Computed values

strontium lanthanum rhodium antimonide (Sr2LaRh4Sb3) (C222, no. 21), substitutional nickel impurity at the rhodium site (site 1 of 3), 1 in every 12 substituted; MACE-MPA-0 (machine-learned potential); substitutional energy: 0.55 eV
Cd4ZnSeTe4 (I-4m2), Ga substituting for Cd (next to 4 Te), 1 in 20; GGA-PBEsol (remark: doubtful); substitutional energy: 0.82 eV
intermetallic Y2Pt3AuAl4 (P-4m2, no. 115), substitutional copper impurity at the platinum site (4-fold site), 1 in every 12 substituted; r²SCAN; substitutional energy: 1.54 eV
Mo3C2Si (P63/mmc, no. 194), substitutional rhenium impurity at the molybdenum site (6-fold site), 1 in every 24 substituted; SG4 (remark: doubtful: it includes the strain energy of another functional's geometry); substitutional energy: 1.63 eV
Hf2Ge (I4/mcm), V substituting for Ge, 1 in 8; r2SCAN+SOC (remark: doubtful: it includes the strain energy of another functional's geometry); substitutional energy: 3.32 eV
intermetallic Pd5AuIn3 (P63/mcm, no. 193), substitutional zinc impurity at the palladium site (14-fold site), 1 in every 20 substituted; r2SCAN+SOC (remark: doubtful: it includes the strain energy of another functional's geometry); substitutional energy: 0.21 eV
Zn4Cd3S3Te4 (R3m, no. 160), substitutional selenium impurity at the sulfur site (site 2 of 3), 1 in every 9 substituted; GGA-PBEsol (remark: doubtful: it relaxed to a cell whose proportions differ from the given one's by over 8%); substitutional energy: 0.12 eV
MgC2 (P42/mnm), Sn substituting for Mg, 1 in 8; SevenNet-l3i5 (machine-learned potential); substitutional energy: 1.65 eV
intermetallic Ag5Cu3 (P4/mmm, no. 123), substitutional lead impurity at the silver site (site 2 of 3), 1 in every 20 substituted; r2SCAN+SOC (remark: doubtful: it includes the strain energy of another functional's geometry); substitutional energy: 0.50 eV
GeSi3C3Sn (Amm2), B substituting for C (4-fold site), 1 in 12; SevenNet-0 (machine-learned potential); substitutional energy: 0.31 eV
Sn3Ge3Si2 (Pmm2, no. 25), substitutional carbon impurity at the silicon site (next to 2 Ge and 2 Sn), 1 in every 8 substituted; HSE (remark: doubtful: the cell isn't fully relaxed); substitutional energy: 2.80 eV
BaCrS2 (P4/nmm), Y substituting for Ba, 1 in 8; r2SCAN+rVV10 (remark: doubtful: it includes the strain energy of another functional's geometry); substitutional energy: 1.03 eV
In3S4 (I41/amd), Sn substituting for In (6-fold site), 1 in 12; GGA-PBEsol; substitutional energy: 0.20 eV
scandium indium aluminum nitride (ScInAl2N4) (C2/m, no. 12), substitutional mercury impurity at the aluminum site, 1 in every 8 substituted; HSE; substitutional energy: 7.88 eV
HgGeF6 (R-3, no. 148), substitutional zinc impurity at the mercury site, 1 in every 4 substituted; HSE; substitutional energy: -2.67 eV
Hf4TaNb3N8 (Pm), Zr substituting for Hf (site 3 of 4), 1 in 8; SG4 (remark: doubtful: it includes the strain energy of another functional's geometry); substitutional energy: 0.07 eV
Pt2Si3 (P63/mmc), Pb substituting for Pt, 1 in 12; LDA (remark: doubtful: it includes the strain energy of another functional's geometry); substitutional energy: 3.97 eV
HfBaAs2O8 (P-3, no. 147), substitutional bismuth impurity at the arsenic site, 1 in every 6 substituted; GGA-PBEsol; substitutional energy: 3.40 eV
wurtzite-stannite SnHgAg2Se4, substitutional gold impurity at the mercury site, 1 in every 4 substituted; GGA-PBEsol; substitutional energy: 0.90 eV
intermetallic Fe13Ga3 (Amm2, no. 38), substitutional zinc impurity at the gallium site (next to 12 Fe and 2 Ga), 1 in every 6 substituted; GGA-PBEsol; substitutional energy: 0.62 eV
LaAt3, substitutional selenium impurity at the astatine site (2-fold site) in a sheet, 1 in every 24 substituted; HSE (remark: doubtful: it includes the strain energy of another functional's geometry); substitutional energy: 1.90 eV
yttrium tin sulfide (Y5SnS4) (I4/m, no. 87), substitutional carbon impurity at the sulfur site, 1 in every 12 substituted; optB88-vdW (remark: doubtful: it includes the strain energy of another functional's geometry); substitutional energy: 3.04 eV
CuAu-ordered copper indium disulfide (P-4m2, no. 115), substitutional cadmium impurity at the indium site, 1 in every 8 substituted; r²SCAN; substitutional energy: 0.35 eV
intermetallic Pd13In3 (Amm2, no. 38), substitutional cadmium impurity at the indium site (next to 1 In and 11 Pd), 1 in every 6 substituted; r2SCAN+D3(BJ) (remark: doubtful: it includes the strain energy of another functional's geometry); substitutional energy: 0.76 eV
hcp yttrium (P63/mmc, no. 194), substitutional tantalum, 1 in every 36 substituted; GGA-PBEsol; substitutional energy: 1.53 eV
SnW3S7Se (P3m1, no. 156), substitutional arsenic impurity at the sulfur site (site 7 of 7), 1 in every 21 substituted; r²SCAN (remark: doubtful: it includes the strain energy of another functional's geometry); substitutional energy: 1.89 eV
Rh7Sn (Fm-3m), Si substituting for Sn, 1 in 4; GGA-PBEsol; substitutional energy: -0.82 eV
Mn2FeNi (P4/mmm), Ru substituting for Fe, 1 in 8; PET-OMat-S (machine-learned potential); substitutional energy: -0.12 eV
fluorite-type cobalt disilicide, substitutional germanium impurity at the cobalt site, 1 in every 8 substituted; r²SCAN; substitutional energy: 2.57 eV
intermetallic Fe5CoPt4 (Pmmm, no. 47), substitutional palladium impurity at the cobalt site, 1 in every 4 substituted; r²SCAN; substitutional energy: -0.31 eV
α-trisilicon tetranitride (P31c, no. 159), substitutional zinc impurity at the silicon site (site 1 of 2), 1 in every 12 substituted; HSE (remark: doubtful: it includes the strain energy of another functional's geometry); substitutional energy: 7.33 eV
TiZrSe2Te2, substitutional bromine impurity at the tellurium site (site 4 of 4) in a sheet, 1 in every 12 substituted; AM05 (remark: doubtful: it includes the strain energy of another functional's geometry); substitutional energy: -1.08 eV